Compound  Space group  System  Functional  Result
orthorhombic Yb-Cu-Cd compound Yb5Cu2Cd  Fmmm, orthorhombic  Hf atom occupying an Yb lattice site (3-fold site), substituted fraction x = 1/20  HSE06  density of states within about 0.4 eV of the Fermi level 0.556 states/eV per atom
Fe13Si3  Pm-3m  neutral Si vacancy, 32-atom cell  LDA  density of states within about 0.4 eV of the Fermi level 1.111 states/eV per atom; spin polarisation near the Fermi level 10.76 %; net spin moment of the cell 46.83 μB; largest spin moment on one atom 2.243 μB
α-SnO  -  Lu atom occupying a Sn lattice site, substituted fraction x = 1/16  HSE06+D3(BJ)  density of states within about 0.4 eV of the Fermi level 0.098 states/eV per atom
L12 CrPt3  -  Ag atom occupying a Cr lattice site, substituted fraction x = 1/8  r2SCAN+rVV10  density of states within about 0.4 eV of the Fermi level 1.059 states/eV per atom; spin polarisation near the Fermi level 44.58 %; largest spin moment on one atom 3.152 μB